Simulation summary

According to optB88-vdW//r2SCAN+rVV10, the reaction O-H* + HfCl4 → O-HfCl3* + HCl at a full inhibitor layer of acetic acid (bound by AcOH + OH* → C2H3O2* + H2O; 0.7 per nm²) on methylated a-SiO2 slab modeling SiOCH, bearing 2.8 Si-CH3 groups and 1.4 OH groups per nm² (in-plane cell area 1.45 nm²) (remark: not checked against measurements; one patch of a glass that a learned potential made; the slab may have a lower form) has an apparent barrier (transition state vs. separated reactants) of 0.11 eV, a ΔE‡ (from the adsorbed state) of 1.20 eV, a change in transition-state energy due to the inhibitor (inhibited − uninhibited, most favorable site on each) of 0.50 eV, an energy of the adsorbed products relative to the separated reactants of -0.11 eV and a ΔEr for non-interacting reactants going to non-interacting products of 0.17 eV.